Simulation summary

compound  case  theory  remark  excess specific resistance relative to the clean boundary [fΩ m²]  RA [fΩ m²]  average electron reflection coefficient [%]  Landauer conductance per unit area [×10¹⁵ S/m²]
Sc at a (11-21)[1-100] STGB in hcp Ru  dopant on Ru site, 2.39 dopant atoms/nm²  r²SCAN + Landauer transport  this method missed its lab check on pure metals' clean boundaries; may not be converged  0.179  0.575  47.4  0.8247
Ta at the Σ3 (112)[1-10] symmetric tilt grain boundary (coherent twin) in bcc Mo  substituting for Mo, 1.37 solute atoms per nm²  PBEsol + Landauer transport  the same calculation in r2SCAN missed its lab check on pure metals' clean boundaries; the solute hardly binds there; the solute's site lies off the boundary plane; may not be converged  0.029  0.677  45.7  0.6743
C at the fcc Cu Σ13(431)[-111] STGB  interstitial impurity, 3.07 impurity atoms per nm²  PBEsol + Landauer transport  the same calculation in r2SCAN missed its lab check on pure metals' clean boundaries; the solute changed the boundary's structure; may not be converged  0.383  0.524  37.7  0.7204
F at the symmetric Σ9 (221)[1-10] tilt GB in Rh (fcc)  dopant on Rh site, 4.62 dopant atoms/nm²  PBEsol + Landauer transport  the same calculation in r2SCAN missed its lab check on pure metals' clean boundaries; the solute changed the boundary's structure; may not be converged  0.168  0.575  56.3  0.9792
Al-on-Ni substitutional defect at a CsCl-type NiAl Σ5 (310)[001] symmetric tilt CSL boundary  1.29 solute atoms/nm²  LAK + Landauer transport  the same calculation in r2SCAN missed its lab check on pure metals' clean boundaries; may not be converged  0.073  0.668  40.0  0.5987
CsCl-type RuAl Σ3 (112)[1-10] symmetric tilt boundary with P replacing Ru  2.29 solute atoms/nm²  PBEsol + Landauer transport  the same calculation in r2SCAN missed its lab check on pure metals' clean boundaries; the solute changed the boundary's structure; may not be converged  0.631  1.25  63.2  0.5038